Q: What does DD-PBE0 on HSE06 geometries give for Ni on Zr's site in monoclinic ZrO2 [P21/c] (charge +1, spin 1/2, about C1 symmetry, nucleus: Zr with 7 O at 2.04 to 2.42 Å, 2.42 Å from the atom with the most spin) (remark: not checked against measurements; a lower, rearranged state exists)?
A: The ⁹¹Zr nuclear quadrupole coupling constant (NQCC) is -48.4 MHz.